Computed values

Compound & Space group & Method & Valence-band separation E$_{v1}$ − E$_{v2}$ within the VBM spin channel [eV] \\
\hline
Li$_2$MnF$_5$ & C2/c, #15 & r2SCAN+U & 0.00 \\
Li$_2$WSi$_2$O$_7$ & P$\bar{1}$, #2 & r2SCAN+U & 0.48 \\
AgCd2(BO3)2 & P-1 & DFT (r2SCAN) & 0.59 \\
Gd3NbO7 & Cmcm & DFT (r2SCAN) & 0.05 \\